First-principles data

At the LDA level, Zr2Ni3 (Cmce) shows an electronic DOS in a window of about ±0.4 eV centered on the Fermi energy of 1.029 states/eV per atom.

At the LDA level, the (001) surface of MnAl2Ge (Cmcm) (3.9 Å film) shows a magnetic moment of 0.11 μ_B/atom.

At the MACE-MPA-0 (machine-learned potential) level, the (10-10) surface of Hf2AsP (R-3m) (4.3 Å film) shows a surface energy per unit area of 1.28 J/m².

According to r²SCAN, a manganese(II) selenide(10-10) slab (P6_3mc) (14.3-Å-thick slab) (remark: not the ground state) has a surface energy per unit area of 0.45 J/m².

At the HSE level, PdPtSb2 (P-3m1) shows an electronic DOS in a window of about ±0.4 eV centered on the Fermi energy of 0.393 states/eV per atom.

According to AM05, Ga substituting for Ge in In2Ge2O7 (Fd-3m) (1 in 8) (remark: doubtful: the moment doesn't fit the electron count, so bands are partly filled on this k-mesh) has a calculated width of the largest electronic gap close to EF of 1.385 eV and a calculated occupied-unoccupied gap of 0.000 eV. Experiment gives undoped In2Ge2O7 (C2/m) a band gap of 4.43 eV.

According to GGA-PBEsol, a HfZr2Ga2(101) slab (P4/mbm) (11.5-Å-thick slab) has an electronic DOS in a window of about ±0.2 eV centered on the Fermi energy of 1.017 states/eV per atom.

According to HSE, Zn5CdS2SeTe3 (Cm) has a formation energy from the elements of -0.71 eV atom⁻¹.

According to MS-B86bl, the neutral H self-interstitial in Rb2PdH6 (Fm-3m) (36-site supercell) has a total spin moment ms of the cell of 1 μB and a largest on-site spin moment of 0.345 μB.

According to r²SCAN, the (010) surface of Zn5SSe2Te2 (Cm) (8.2 Å film) has a surface energy per unit area of 0.34 J/m².

At the rVV10 level, 2H-vanadium diselenide (P6_3/mmc) shows a magnetic moment of 0.31 μ_B/atom.

According to GGA-PBEsol, Na5BrI4 (I4/mmm) has an incompressibility of 18 GPa.

According to GGA-PBEsol, Pd6Bi5AsSb2 (P1) (close pair) (remark: doubtful: the cells may differ in a second way, such as a distortion that only some of them made, so their differences needn't come from the stated change) has a pair interaction energy (negative = attractive) of -0.357 eV.

At the PBE0 level, CdZn4S2Se3 (Imm2) shows a calculated width of the largest electronic gap close to EF of 2.887 eV and a calculated occupied-unoccupied gap of 2.887 eV.

At the DD-PBE0 level, magnesium acetylide (P4_2/mnm) shows a calculated width of the largest electronic gap close to EF of 4.581 eV and a calculated occupied-unoccupied gap of 4.581 eV.

According to HSE12, Ta substituting for Mo (site 2 of 2) in MoN (P63/mmc) (1 in 16) has an electronic DOS in a window of about ±0.4 eV centered on the Fermi energy of 0.262 states/eV per atom.

At the GGA-PBEsol level, a Cd substitutional on Al in K3AlO3 (C2/m) (1-in-4 replacement) shows an energy of substitution of 6.81 eV.

At the HSE level, the (101) surface of FeZn (P4/mmm) (10.5 Å film) (remark: doubtful: the cells may be in different spin or electronic states, so their differences needn't come from the stated change) shows an electronic DOS in a window of about ±0.2 eV centered on the Fermi energy of 0.323 states/eV per atom, a spin polarization ratio near the Fermi energy of -18.70 % and a largest on-site spin moment of 3.055 μB.

According to r²SCAN, ZrFe3Ge2 (P6_3/mmc) has a unit-cell parameter a of 4.000 angstrom and a unit cell dimension c of 12.62 angstrom.

According to r²SCAN, a ZrNbO4(001) slab (C2/m) (19.2-Å-thick slab) (remark: doubtful: a missing or small moment may come from starting with too little spin, or none) has a calculated electronic band gap of 0.00 eV.

According to GGA-PBEsol, a uranium(VI) oxide(100) slab (P2_12_12_1) (5.2-Å-thick slab) has an ionization potential of 7.80 eV.

According to HSE, Ti6CrMnIr4 (Amm2) has an electronic DOS in a window of about ±0.4 eV centered on the Fermi energy of 0.269 states/eV per atom.

At the MACE-MPA-0 (machine-learned potential) level, a neutral vacant Ga site (site 1 of 2) in La5Ga4Al (P4/mmm) (40 atoms per supercell, pure elements as reference) shows a formation energy of 1.31 eV.

At the r²SCAN level, a Sc5IrZn4(101) slab (P4/mmm) (12.8-Å-thick slab) shows an electronic DOS in a window of about ±0.2 eV centered on the Fermi energy of 0.704 states/eV per atom.

According to r2SCAN+D3(BJ)-ATM, CaV2O5 (P2_1/m) has a largest on-site spin moment of 0.759 μB.

At the r²SCAN level, a vanadium substitutional on Ti in NiAs-type titanium(II) sulfide (1-in-18 replacement) shows an energy of substitution of 1.19 eV.

According to r2SCAN+SOC, a MgHgZn2S4(11-20) slab (R3m) (3.9-Å-thick slab) (remark: doubtful: it includes the strain energy of another functional's geometry) has a surface energy per unit area of 0.36 J/m².

At the GGA-PBEsol level, a Na5InO4(010) slab (Pmmn) (11.4-Å-thick slab) shows a conduction band minimum below the vacuum level of 2.23 eV.

According to HISS, the (100) surface of InTaO3 (C2/m) (9.5 Å film) has an ionization potential of 5.74 eV.

According to GGA-PBEsol, an Ag2In2Sn(100) slab (P4/mbm) (16.4-Å-thick slab) has a vacuum work function of 4.18 eV.

According to HSE, WPt4 (I4/m) has a calculated electronic band gap of 0.00 eV.

At the HISS level, the (10-10) surface of CaZnO2 (P3121) (6.3 Å film) shows a calculated Eg (direct) of 4.432 eV.